DFT results

- CH3C(CH2)C(CH3)CH3 adsorbed on Ru(10-11): rev-vdW-DF2 (remark: this method missed its lab check) formation energy w.r.t. CH4(g) + H2(g) 3.08 eV